Mo (space group Im-3m), (111) surface, 15.5 Å slab, relaxed in the 1×1 cell, cut between atomic planes 0.91 Å apart, for the Mo atom 0.71 Å below the outermost atom by DFT-r2SCAN → vertical shift from the bulk lattice site (positive towards the vacuum) -0.08 Å, in-plane displacement from the bulk position 0.00 Å, QTAIM atomic charge -0.16 e, shortest Mo-Mo interatomic distance 2.614 Å
aqueous cleavage of the Si-Si bond of Si(NH2)3-SiH3 (a cluster model of silicon-rich nitride) by HF, 3 further explicit waters, etchant at 1 mol/L, associative path by DLPNO-CCSD(T)/CBS//B3LYP-D4 plus ωB97M-V/SMD solvation (remark: this method missed its lab check; probably overstates the barrier, as another protonated group would leave first) → Gibbs free energy barrier at 25 °C (largest rise from the reactants or any preceding minimum, including off-path minima) 70.3 kJ/mol, log10 of the per-bond transition state theory rate in s⁻¹ at 25 °C in 1 M etchant 0.5
a-InGaZnO₄ (cooling rate 270 K/ps), O atom (bonded to 2 In, 1 Ga and 1 Zn; 2.78 Å from the defect) at interstitial H (charge -1; as H on metal; nearest metals Zn at 1.7 Å, In at 2.0 Å, Zn at 2.1 Å, Ga at 2.7 Å and Ga at 3.4 Å) by LAK on r2SCAN geometries (remark: such values missed their lab check; a learned potential made the glass; usually not the lowest form at this charge) → ¹⁷O quadrupolar coupling constant C_Q -2.17 MHz
gaseous InCl2(NMe2)⁺, doublet, cation of: dichloro(dimethylamido)indium by ωB97X-D3(BJ) → ZPE correction 2.258 eV
InAs, Fe replacing In, neutral, 5 unpaired electrons by DFT-r2SCAN (remark: the host's gap nearly or wholly closes in this functional) → stretching force constant between iron and each of its 4 nearest arsenic atoms 4.4 eV/Å²
tetragonal MoSi₂ (space group I4/mmm), freestanding nanowire (growth direction [100], diameter 0.8 nm), 12 atoms per repeat, as Mo4Si8 by DFT-r2SCAN (remark: another spin state competes) → Fermi-level DOS per atom 0.622 states/(eV atom)
corundum (Al₂O₃), interstitial C atom, net spin 1 μB at charge -1 and 0 μB at charge -2 by DFT-r2SCAN (remark: such values missed their lab check) → Franck–Condon relaxation energy in charge state -1 after a vertical transition from charge state -2 1.58 eV, Huang–Rhys factor on the q = -1 potential energy surface, starting from the q = -2 structure 35, effective phonon energy at charge -1, -1/-2 configuration coordinate 38 meV, Franck–Condon relaxation energy in charge state -2 after a vertical transition from charge state -1 1.97 eV, Huang–Rhys factor on the q = -2 potential energy surface, starting from the q = -1 structure 32, effective phonon energy at charge -2, -1/-2 configuration coordinate 57 meV
orthorhombic TiNiGe (space group Pnma), r2SCAN structure, axes b < a < c by LAK → average Fermi velocity 2.35 ×10⁵ m/s
Si(nPr)(OMe)3 adsorbed on Si(100)-(2×1), with one H on each dimer atom, coverage 0.42 per nm², intact by r2SCAN+rVV10 (remark: not checked against measurements) → adsorption energy E_ads (negative = exothermic) -0.47 eV
bare W(110), ordered monolayer of the alcohol C8H18O (R-OH → RO* + ½ H2, R = octyl), 4.72 molecules per nm², 1 per cell by BEEF-vdW on rev-vdW-DF2 geometries (remark: this kind of calculation missed its lab check; such changes were mostly too negative) → work function shift ΔΦ on coating -2.31 eV
gas-phase reaction SiCl(CH3)3 + Si(OH)(OSiH3)3 → Si(OH)(CH3)3 + SiCl(OSiH3)3, second reactant: a molecular model of a lone silanol; surface modeled: silica by transition-state theory with Eckart tunneling on r2SCAN-D4//ωB97X-D3(BJ) (remark: not checked against measurements; a lower saddle may exist) → log₁₀ of the second-order rate constant (cm³ molecule⁻¹ s⁻¹) in the infinite-pressure limit at 100 °C -31.6, log₁₀ of the second-order rate constant (cm³ molecule⁻¹ s⁻¹) in the infinite-pressure limit at 200 °C -28.5, log₁₀ of the second-order rate constant (cm³ molecule⁻¹ s⁻¹) in the infinite-pressure limit at 300 °C -26.5, log₁₀ of the second-order rate constant (cm³ molecule⁻¹ s⁻¹) in the infinite-pressure limit at 400 °C -25.1
gas-phase dissociative electron attachment e⁻ + CuCl(PMe3) → CuCl⁻ + PMe3 by B2GP-PLYP-D3(BJ)//ωB97X-D3(BJ) (remark: not checked against measurements) → thermodynamic threshold energy at 0 K 1.13 eV
clean copper (111) surface, reaction [C2F3O2]* + HfCp(NMe2)3 → NMe2* + [C2F3O2]Hf(C5H5)(NMe2)2* (HfCp(NMe2)3 = (cyclopentadienyl)tris(dimethylamido)hafnium) at a full inhibitor layer of CF3COOH (bound by CF3COOH → C2O2F3* + ½ H2; 6.1 per nm²), less one molecule per cell,, 1.48 nm² cell by rev-vdW-DF2//r2SCAN+rVV10 (remark: not checked against measurements) → ΔE, separated reactants → adsorbed products -1.05 eV
Cu₂O(100) representing native copper oxide (bridging OH density 5.6 nm⁻²) versus a-HfO₂ (OH density 6.7 nm⁻²), initial uptake of tetrakis(dimethylamido)hafnium after the inhibitor butylphosphonic acid (100 Pa; a full layer wherever it stays), precursor at 10 Pa by transition-state theory on r2SCAN+rVV10 (no better than guessing on published processes) (remark: this method missed its lab check on sticking probabilities; first steps on ideal surfaces, not a film's selectivity; one patch of a glass that a learned potential made; this approach missed its lab check on selectivity; uptake on HfO2 is rough; uptake on oxidised Cu may be too low) → log10 of the uptake rate on oxidised Cu over that on HfO₂ at 150 °C -58.4, log10 of the uptake rate on oxidised Cu over that on HfO₂ at 250 °C -46.8, log10 of the uptake rate on oxidised Cu over that on HfO₂ at 350 °C -38.9
gaseous GaMe3(C2H4)⁺, doublet, cation of: (ethylene)trimethylgallium by ωB97X-D3(BJ) → maximum Hirshfeld spin on an individual methyl ligand 0.75, Hirshfeld spin population on the ethylene ligand 0.01
gaseous P(vinyl)2, name: divinylphosphorus by binary-encounter-Bethe (BEB) theory on Hartree-Fock orbitals with an ωB97M-V threshold (remark: not checked against measurements) → k_iz (Maxwellian, T_e = 2 eV) 6.6e-16 m³/s, k_iz (Maxwellian, T_e = 3 eV) 4e-15 m³/s, k_iz (Maxwellian, T_e = 5 eV) 2.1e-14 m³/s, k_iz (Maxwellian, T_e = 10 eV) 9.9e-14 m³/s